Simulation summary

ilmenite-type lithium metaniobate, Ga_{Li} defect, 1 in 8
functional: DFT-PBEsol
substitution energy: 3.40 eV

(010) orthorhombic germanium disulphide surface (Fdd2, No. 43), 20.7 Å film
functional: DFT-PBEsol
calculated band gap: 1.69 eV
experiment: bulk GeS2 (phase not stated): band gap 3.4 eV